Calculated properties

Crystal, System, Functional, Remark, E_TS relative to the gas-phase reactant [eV]
"*MoO2Br2 → *MoO2Br + *Br on CO*-precovered Mo(110), 10.7 CO* nm⁻²", in-plane cell area 1.12 nm², rev-vdW-DF2, this method missed its lab check on clean surfaces' barriers; the saddle has no imaginary mode on a rigid slab; any barrier to entering the layer is left out, -0.88
"*CH3OH → *CH3O + *H on C2H5*-precovered Ru(10-15), 5.9 C2H5* nm⁻²", in-plane cell area 1.35 nm², optB88-vdW//rev-vdW-DF2, the same calculation in rev-vdW-DF2 missed its lab check on clean surfaces' barriers; the layer has a lower arrangement that the search missed; the search may have missed a lower arrangement of the layer; any barrier to entering the layer is left out, 0.09
surface reaction Si2H6* → SiH3SiH2* + H* over Ir(211) in the presence of 1.6 adsorbed acac groups per nm², "1.82 nm² cell, acac: acetylacetonate", RPBE//rev-vdW-DF2, the layer has a lower arrangement that the search missed; the search may have missed a lower arrangement of the layer; the saddle is mainly another motion than the bond's breaking; a reactant or product has no intact minimum, 0.48
reaction Rh(acac)(cod)* → Rh(acac)* + cod* on Rh(211) precovered with 11.2 B per nm², "1.78 nm² cell, acac: acetylacetonate, cod: 1,5-cyclooctadiene", RPBE//rev-vdW-DF2, "the barrier may be far too high, as the path may not begin at the reactant's lowest pose; DFT didn't follow the whole path", 1.22
reaction Al(C2H5)2(EtCp)* → Al(C2H5)2* + (EtCp)* on Al/Ru-terminated RuAl(110), -, r²SCAN+rVV10//rev-vdW-DF2, the same calculation in rev-vdW-DF2 missed its lab check; the slab's lower magnetic state isn't used, -3.48